Computed values

Calculations on rhombohedral CrSbF6 (R-3, #148) with DFT (PBEsol) yield a G_VRH of 19.25 GPa, a Hill Young's modulus EH of 38.26 GPa, an elastic tensor component C11 of 34.06 GPa, an elastic tensor component C12 of -14.46 GPa, an elastic tensor component C13 of 13.02 GPa and an elastic tensor component C33 of 50.11 GPa.